Calculated properties

MoO2Cl2 adsorbed on fluorinated bixbyite In2O3(111), with 10.1 F per nm² (coverage 0.56 per nm², reacted: MoO2FCl2 (with F from the surface, on F and In)) was studied in HSE06-D3//r²SCAN+rVV10 (remark: not checked against measurements; one of several forms of this termination; other products may be lower), where its reactive adsorption energy E_ads vs. gas-phase adsorbate (more negative = stronger binding) equals -1.78 eV. CF₂ on α-cristobalite SiO₂ (101) with 4.9 OCH₃ per square nanometre (coverage 0.61 per nm², reacted: C2H3F2 (with CH3 from the surface, on O)) was studied in HSE06-D3//r²SCAN+rVV10 (remark: not checked against measurements; other products may be lower), where its reactive adsorption energy E_ads vs. gas-phase adsorbate (more negative = stronger binding) equals -3.69 eV. Within rev-vdW-DF2//r²SCAN+rVV10, ZnEt2 adsorbed on fluorinated α-Al2O3(0001), with 5.1 terminal F and 5.1 bridging F per nm² (coverage 0.73 per nm², reacted: split into ZnC2H5 (on F) and C2H5 (on Al), 1 Zn-C bond opened) (remark: not checked against measurements; other products may be lower) is found to have a reactive adsorption energy E_ads vs. gas-phase adsorbate (more negative = stronger binding) of -1.15 eV. Within RPBE-D3//r²SCAN+rVV10, F₂ on bare tetragonal rutile TiO₂(110) (coverage 0.87 per nm², reacted: split into 2 × F (on Ti), 1 F-F bond opened) (remark: not checked against measurements; depends on the slab's thickness; other products may be lower) is found to have a reactive adsorption energy E_ads vs. gas-phase adsorbate (more negative = stronger binding) of -2.91 eV. Within ωB97M-V//r²SCAN+rVV10, Si2H6 adsorbed on bare hexagonal La2O3(0001) (coverage 0.83 per nm², reacted: split into SiH3 (on O) and SiH3 (on La), 1 Si-Si bond opened) (remark: not checked against measurements; other products may be lower) is found to have a reactive adsorption energy E_ads vs. gas-phase adsorbate (more negative = stronger binding) of -1.13 eV. SiMe3(NHSiMe3) adsorbed on bare β-Si3N4(0001) (coverage 0.67 per nm², reacted: split into Si2C5H16N (on N and Si) and CH3 (on Si), 1 Si-C bond opened) was studied in HSE06-D3//r²SCAN+rVV10 (remark: not checked against measurements; the surface is metastable, as it has a lower form; other products may be lower), where its reactive adsorption energy E_ads vs. gas-phase adsorbate (more negative = stronger binding) equals -5.90 eV. SF6 adsorbed on hydroxylated bixbyite Y2O3(111), with 3.1 bridging OH per nm² (coverage 0.52 per nm², reacted: split into SF3 (unbound) and 3 × F (on Y), 3 S-F bonds opened) was studied in HSE06-D3//r²SCAN+rVV10 (remark: not checked against measurements; other products may be lower), where its reactive adsorption energy E_ads vs. gas-phase adsorbate (more negative = stronger binding) equals 0.34 eV. Within vdW-DF2, WCl₅ on clean Ti(0001) (coverage 0.84 per nm², reacted: split into WCl4 (on Ti) and Cl (on Ti), 1 W-Cl bond opened) (remark: the same calculation in r2SCAN+rVV10 missed its lab check; other products may be lower) is found to have a reactive adsorption energy E_ads vs. gas-phase adsorbate (more negative = stronger binding) of -8.24 eV.